First-principles data

r2SCAN+rVV10 gives a freestanding Hf<sub>0.5</sub>Zr<sub>0.5</sub>O<sub>2</sub> membrane with (010) faces and 8 cation layers, derived from the polar oIII polymorph (Pca2_1) (polar axis c, Hf and Zr in alternate planes, in-plane lattice relaxed, with areas as cut, bare) (remark: not checked against measurements) a specific surface energy (mean of both faces) of 2.2 J/m², a relative energy ΔE referenced to monoclinic P21/c bulk of 492.5 meV per cation, a parent-crystal ΔE vs. bulk monoclinic (P21/c) of 38.7 meV per cation and a magnitude of the vacuum-level offset between the two faces of 0.00 eV. PBEsol on r2SCAN+rVV10 geometries predicts that a freestanding (101)-oriented tetragonal HfO<sub>2</sub> (P42/nmc) thin film with a thickness of 5 cation layers (hkl in the 3.6 × 3.6 × 5.2 Å cell setting, 3 H<sub>2</sub>O/45 Å² adsorbed on each face) (remark: the same calculation in r2SCAN+rVV10 missed its lab check; it may have no barrier to the lower form; only metastable) has a specific surface energy (mean of both faces, relative to the crystal and free H2O at 0 K) of -0.1 J/m² and a total-energy change on adsorption per H<sub>2</sub>O added to the pristine slab (negative if stabilizing) of -1.234 eV. HSE06 on r2SCAN+rVV10 geometries predicts that a free-standing (010) film of 6 cation layers cut from polar orthorhombic (Pca21) ZrO2 (polar axis c, at +3% biaxial strain, bare) (remark: not checked against measurements; it may have no barrier to the lower form; only metastable) has a specific surface energy (mean of both faces, relative to the equally strained crystal) of 1.6 J/m², a ΔE vs. unstrained bulk m-phase (P21/c) of 608.4 meV per cation and a magnitude of the vacuum-level offset between the two faces of 0.00 eV.